First-principles data

amorphous SiO2 with 4.1 OH per nm², band of the umbrella of CH3 bonded to C (mixed with the wag of CH2 bonded to C and N; 2 modes per cell) at the reacting site after the step O-H* + SiMe3(NEt2) → O-SiMe2(NEt2)* + CH4, 1.5 nm² cell | PBEsol (remark: such values missed their lab check in r2SCAN+rVV10; one small patch, and a learned potential made the glass; the product may have lower forms) | intensity-weighted band center in the harmonic approximation: 1336 cm-1
RuSi (space group No. 221), Y diffusion by exchange with a vacancy, occupying the Si lattice site, associated with a missing Si atom | optB86b-vdW on r²SCAN geometries (remark: not checked against measurements; activation energies built on it missed their lab check) | migration energy for three-dimensional diffusion: 2.47 eV | highest transition-state energy among the impurity hops, referenced to the ground-state impurity–vacancy complex: 2.47 eV
interstitial O near the interface of SiO2 on Si(110), 1.2 Å into the Si from interface 2, bonded to 2 Si at charge 0, bonded to 2 Si at charge -2, Fermi level at the VBM of Si, against O2 molecules | r²SCAN (remark: one site in one model; not checked against measurements) | E_f (q = 0): -3.63 eV
Mg impurity replacing Hf at the 180° DW on (010) in the polar o-phase (Pca2_1) of HfO2, same tetragonal distortion in both domains, no polar-layer offset, q = -2, defect at nonpolar parent coordinates (0, 0, 0), 53 Å² of DW per defect | r²SCAN on r²SCAN+rVV10 geometries (remark: not checked against measurements; uncorrected for its images' field, which can attract the wall) | binding energy of the defect to the domain wall, positive for attraction: 0.044 eV | abs(E_domain 1 − E_domain 2) of the defect: 0.001 eV
MoCl4 adsorbed on B-precovered Mo(321) with 16.2 B atoms per nm², periodic surface cell of 1.11 square nanometres | RPBE//rev-vdW-DF2 (remark: the same calculation in rev-vdW-DF2 missed its lab check on clean surfaces; a pose with a barely broken bond is lower; an adsorbed state may be short-lived; it may split as it lands; the search may have missed a lower arrangement of the layer) | adsorption energy E_ads (negative = bound): -1.64 eV | E_ads − E_ads(clean surface), positive if weaker: 2.22 eV
gas-phase ligand-exchange intermediate (reactants ReF6 + BH3, products ReHF5 + BH2F), 2S+1 = 2, both reacting bonds (old and new) present | PBE0-D3(BJ)//ωB97X-D3(BJ) (remark: not checked against measurements; strong spin-orbit coupling is left out) | enthalpy minus the summed enthalpies of the isolated reactants, all at 298 K: -60.6 kJ mol⁻¹
α-BeO, beryllium divacancy (Va_Be–Va_Be), energetically preferred configuration in each charge state | HSE06 (remark: not checked against measurements) | lowest eigenvalue of the elastic dipole tensor in charge state 0 (positive for lattice expansion): 1.4 eV | second-largest principal component of the elastic dipole tensor for charge state 0 (positive if the defect expands the lattice): 7.8 eV | maximum eigenvalue of the elastic dipole tensor Pij for q = 0 (positive = expansive): 12.2 eV
non-polar orthorhombic (Pbcn) Hf0.5Zr0.5O2 with La on 6.25% of the cation sites and Cl on 3.12% of the anion sites, stress-free, one quasi-random Hf15Zr15La2O62Cl2 cell | PBEsol (remark: not checked against measurements) | energy referenced to the polar Pca21 structure: 38.7 meV per formula unit
Mg segregated at the Σ9 (114)[1-10] symmetric tilt grain boundary in bcc W, solute concentration at the boundary of 1 atom/0.85 nm² | PBEsol (remark: only its sign in r2SCAN was checked against measurements) | Δ(2γ_int) per solute atom in the Rice-Wang model, solute in the as-cleaved position (negative = embrittling): -1.11 eV
amorphous In-Ga mixed oxide with a molar In-to-Ga ratio of 1:2, O atom (of a hydroxyl; neighbours Ga at 1.91 Å (which has 4 O), In at 2.29 Å (6 O), In at 2.33 Å (6 O); H at 0.991 Å; 0.99 Å from the defect) at interstitial H (charge +1; as a hydroxyl; nearest metals Ga at 2.4 Å, Ga at 2.5 Å, In at 2.5 Å, Ga at 2.6 Å and In at 2.8 Å) | r²SCAN ΔSCF (remark: a learned potential made the glass; without the cell's charged background, about 0.2 eV higher per unit of positive charge) | O 1s core-level shift (CLS) from the mean O binding energy in the pristine film: 1.67 eV
SiHCl3 adsorbed on Si-terminated CoSi2(111) precovered with 1.3 iPr-amd per nm², 1.49 nm² cell, iPr-amd: N,N'-diisopropylacetamidinate | rev-vdW-DF2 | longest Cl-Si bond length in the adsorbate: 2.05 Å | Si-H bond length of the adsorbed species: 1.48 Å
overall reaction TiI4(g) + 10 SiH2I2(g) = TiSi2(s) + 8 SiHI3(g) + 6 H2(g) | ωB97M-V with measured sublimation enthalpies and rev-vdW-DF2's formation energy of the solid (remark: this method missed its lab check) | change in enthalpy on reaction, ΔH, at 298 K: -1.38 eV